We ran HSE06 on In2Al2PAs3 (Pmm2) and found that its calculated bandgap energy is 1.7 eV.

When Hf5SnSe12 (F222) is calculated with LDA (remark: doubtful: it includes the strain energy of another functional's geometry), the mixing energy relative to SnSe2 and HfSe2 in the Fdd2 structure is 25.41 meV/atom.

We ran LDA on Li5PS (P4/mmm) and found that its hole effective mass (harmonic mean over directions) is 0.433 m0.

When Nb4ZnC2P (P-6m2) is calculated with PBEsol, the electronic DOS in a window of about ±0.2 eV centered on the Fermi energy is 0.312 states/eV per atom, the Hill shear modulus is 125.0 GPa, the VRH-averaged elastic modulus E is 308.4 GPa, the elastic stiffness coefficient c11 is 363.4 GPa, the elastic stiffness coefficient c12 is 104.4 GPa and the elastic stiffness coefficient c13 is 127.5 GPa.

When WPtAg (P4/nmm) is calculated with EAM (force field), the elastic stiffness coefficient c44 is 45.16 GPa, the Poisson's ratio from the Hill-averaged bulk and shear moduli is 0.381, the aggregate compressional wave velocity V_P is 3.157 km s⁻¹, the polycrystalline shear wave velocity is 1.384 km s⁻¹ and the Θ_D (elastic) is 183.3 K.

We ran LDA on Sn3SSe3Te2 (P3m1) and found that its E_f is -0.3 eV per atom.

We ran PBEsol on HfIn2Sn (I-4m2) and found that its lowest ω_opt(Γ) (< 0 if imaginary) is 70.98 1/cm.

When Al2C3N6 (R-3c) is calculated with r2SCAN+SOC, the calculated bandgap energy is 3.4 eV.

When Rb2KPdCl2F4 (I4/m) is calculated with HSE06, the E_f is -2.0 eV per atom.

When GdVO4 (P4/nbm) is calculated with r2SCAN, the lowest ω_opt(Γ) (< 0 if imaginary) is 104.1 1/cm.

We ran optPBE-vdW on Sc4SnSiO4 (Cmmm) and found that its atomic volume is 17 Å³/atom.

We ran HSE12 on LaEuPo2 (P4/mmm) and found that its total magnetic moment per atom is 1.8 μB/atom.